PBEsol with spin–orbit coupling + Landauer transport predicts that Sn at the Σ5 (001) twist grain boundary in fcc Ir (substituting for Ir, 1.35 solute atoms per nm²) (remark: the same calculation in r2SCAN missed its lab check on pure metals' clean boundaries; may not be converged) has a solute contribution to the specific grain boundary resistance of 0.114 fΩ m², a Sharvin-corrected specific resistance of 0.726 fΩ m², a mean electron reflectance of 58.3 % and an area-normalized Landauer conductance of 0.8026 ×10¹⁵ S/m².
r2SCAN with semicore states predicts that an In atom (bonded to 6 O at 2.11 to 2.19 Å) in amorphous phase of In-Ga-Zn-O with 5:1:6 cation stoichiometry (defect-free, quenched sample 7) (remark: such values missed their lab check, which had only other elements; a learned potential made the glass) has a C_Q(¹¹⁵In) of 90 MHz.
r2SCAN on HSE06 geometries predicts that the complex formed by Li on the Ga site and Fe on the Ga site in GaN (gallium mononitride) (charge -1, spin 3, about Cs symmetry, nucleus: Fe with 4 N at 1.88 to 2.00 Å, part of the defect and with the most spin) (remark: a state with opposed spins is lower; not HSE06's ground state) has a Voronoi spin population of the atom of 3.970 electrons.
harmonic transition-state theory on optB88-vdW//rev-vdW-DF2 gives Mo(NH)(PF₃)₄* dissociation to Mo(NH)(PF₃)₃* + PF₃* on β-Mo₂N(001) (Mo/N termination) (remark: the same calculation in rev-vdW-DF2 missed its lab check on barriers; a bond is so stretched that an adsorbate may be little more than its pieces; further bonds break past the saddle) a log10 of the forward rate constant in s⁻¹ at 200 °C of 12.7, a log10 of the forward rate constant in s⁻¹ at 300 °C of 12.7 and a log10 of the forward rate constant in s⁻¹ at 400 °C of 12.7.
ωB97M-V//ωB97X-D3(BJ) gives the gas-phase dissociation VCp(OH)⁻ → V(OH) + Cp⁻ (remark: not checked against measurements; the ion is at best metastable) a dissociation energy (T = 0 K) of 2.50 eV.
LAK on r2SCAN geometries predicts that an O atom (bonded to 1 In and 2 Ga at 1.83 to 2.18 Å) (the higher in coupling of 2 such) in a-InGaO (In:Ga = 1:5) (defect-free, quenched sample 6) (remark: such values missed their lab check; a learned potential made the glass) has a ¹⁷O quadrupole coupling constant (C_Q) of 5.00 MHz.
RPBE ΔSCF on r2SCAN+rVV10 geometries gives a C atom (in C9H15Pt; bonded to 2 H and C, and to Pt of the surface) of the adsorbed product of the step Pt(MeCp)Me3 → C9H15Pt* + H* (Pt(MeCp)Me3 dissociates at a C-H bond of the ring's methyl) on O-covered Pt(111) (0.25 ML, fcc sites, 2×2) (coverage 0.94 per nm²) (remark: not checked against measurements; the program warned about the relaxation's electronic state; the product may have lower forms) a core-level C 1s binding-energy shift (relative to C bonded to H, 2 C and Pt in gaseous Pt(MeCp)Me3, C-C 1.43 Å, C-Pt 2.33 Å, after adding the adsorbate-free surface's work function) of -0.74 eV.
harmonic transition-state theory on optB88-vdW//rev-vdW-DF2 predicts that HfNF₂* → HfNF* + F* on Hf/N-terminated HfN(100) (remark: the same calculation in rev-vdW-DF2 missed its lab check on barriers) has a log10 of the forward rate constant in s⁻¹ at 200 °C of 1.3, a log10 of the forward rate constant in s⁻¹ at 300 °C of 3.4, a log10 of the forward rate constant in s⁻¹ at 400 °C of 4.8 and a log10 of the site-normalized backward rate constant in s⁻¹ at unit coverages, 300 °C of 5.1.
r2SCAN+rVV10 gives Sn[N(CH3)2]4 on the clean Ti(0001) surface (coverage 0.84 per nm², reacted: split into SnC2H6N (on Ti), C2H5N (on Ti), 3 × H (on Ti), C2H6N (on Ti) and C2H4N (on Ti), 3 Sn-N and 3 C-H bonds opened) (remark: may include a change of the slab's magnetic state; the slab's magnetism is unchecked; the slab's magnetism is probably much exaggerated) a nonlocal dispersion contribution to the adsorption energy of -1.22 eV.
r2SCAN+rVV10 gives gallium-doped ZrO₂, antipolar orthorhombic phase (Pbca), 6.25% of cation sites doped, 1.56% of oxygen sites vacant as compensation (clamped to the polar phase's (001) plane at -2% biaxial strain, in its own lowest orientation, one quasi-random Zr30Ga2O63 cell) a mean Bader net atomic charge on gallium of 2.00 e, a mean Bader net atomic charge on zirconium of 2.68 e and a mean Bader net atomic charge on oxygen of -1.34 e.
r²SCAN gives cleavage through a sheet of Pt on Rh sites in the (111) plane of Rh [Fm-3m] (4.0 Pt per nm² or 1 per 4 primitive cells of the plane, neutral cell, cut between atomic planes 2.19 Å apart, with Pt in the crystal before cleaving) (remark: r2SCAN probably overstates the clean faces' magnetism) a Bader charge on Pt of -0.30 e and a minimum Pt-Rh distance of 2.687 angstrom.
r²SCAN gives GaP (F-43m) with Mg replacing 3.12% of the Ga atoms (7.7×10²⁰ cm⁻³) (periodic array of neutral dopants, at the undoped r2SCAN lattice, no spin-orbit coupling) (remark: the same calculation in HSE06 missed its lab check) a computed band gap change of the undoped host at the same hole concentration in a jellium background of 0.024 eV, an optical effective mass of the undoped host with the same number of holes in a jellium background of 0.458 m_e and a ħω_p (unscreened, undoped host with jellium background, equal hole density) of 1.52 eV.
ωB97M-V/SMD//B3LYP-D4 gives the Si(NH₂)₂(OH)-NHSiH₃ + H2O reaction in aqueous solution (Si–N cleavage, silicon nitride cluster model) (4 further explicit waters, in pure water, associative path) (remark: this method missed its lab check; ωB97M-V's Si-N barriers are far below those from measured etch rates) a Gibbs energy of activation at 25 °C taken as the largest increase from the reactants or any preceding minimum of 58.3 kJ mol⁻¹ and a common logarithm of the transition-state theory (TST) rate per bond per second in pure water at 25 °C of 2.6.
PBEsol on HSE06 geometries gives Ir on the Sn site in tetragonal rutile tin(IV) oxide (charge +1, spin 1, about D2h symmetry, nucleus: O with 1 Ir at 1.97 Å and 2 Sn at 2.09 to 2.12 Å, 1.97 Å from the atom with the most spin, mean of 4 alike) an isotropic hyperfine parameter a for ¹⁷O of -2.53 MHz, a uniaxial hyperfine constant b of the oxygen-17 nucleus (A∥ = a + 2b) of -9.78 MHz, an e²qQ/h for ¹⁷O of 5.46 MHz and a Voronoi spin population of the atom of 0.125 electrons.
r²SCAN predicts that Ge_Ga at the As-core Lomer edge dislocation in GaAs (gallium monoarsenide) [No. 216] (Burgers vector 1/2⟨110⟩, line along ⟨110⟩, glide plane (001), core structure: 5/7 ring, one defect per 16.0 Å of line) (remark: the crystal between the cell's cores is strongly sheared) has a nearest-neighbor distance of Ge in bulk, q = +1 of 2.46 angstrom and a net charge on the germanium atom from Löwdin population analysis, for the bulk defect with total charge +1 of 0.25 e.
HSE06 predicts that the complex formed by Si on the N site and B on the Si site in beta-trisilicon tetranitride [No. 176] (charge +1, spin 1/2, on the N site with 3 Si at a mean 1.73 Å, about C1 symmetry) has a total net spin on boron atoms of 0.14 electrons, a total net spin on nitrogen atoms of 0.40 electrons and a total net spin on silicon atoms of 0.46 electrons.